ScAg₄ in No. 87, (110) surface plane, 4.6 Å film by HSE06 hybrid DFT -> work function 3.9 eV
TaCoNiAl in F-43m, (110) surface, 4.2 Å film by SOGGA -> work function 4.6 eV
Ti₆Ga₂C in No. 225, (111) surface plane, 4.7 Å film by DFT (PBEsol) -> work function 4.2 eV
HfGe₂BiO₈, (100) thin film, about 10 Å thick by HISS -> work function 7.6 eV